{"compound": "Na2CoGe2O6", "space_group": "Fdd2", "method": "PBE+U", "heat of formation [eV per atom]": -2.0}
{"compound": "Sr2SbNbTe6", "space_group": "P-3m1", "method": "DFT-PBEsol", "heat of formation [eV per atom]": -0.6}
{"compound": "TaNbB2", "space_group": "R-3m", "method": "DFT-PBE", "heat of formation [eV per atom]": -0.6}
{"compound": "ordered FeS0.5Se0.5", "space_group": "P4mm", "method": "DFT (LDA)", "remark": "doubtful", "heat of formation [eV per atom]": -0.5}
{"compound": "NbMoN2", "space_group": "P3m1", "method": "MACE-MPA-0 (machine-learned potential)", "heat of formation [eV per atom]": -0.5}
{"compound": "SrGaAl2Si", "space_group": "P-3m1", "method": "DFT-PBE", "heat of formation [eV per atom]": -0.2}
{"compound": "GaAl2Sb2As", "space_group": "P3m1", "method": "revPBE", "remark": "doubtful: it includes the strain energy of another functional's geometry", "heat of formation [eV per atom]": -0.2}
{"compound": "ordered Na0.5Li0.5Si", "space_group": "Imm2", "method": "DFT-PBE", "heat of formation [eV per atom]": 0.3}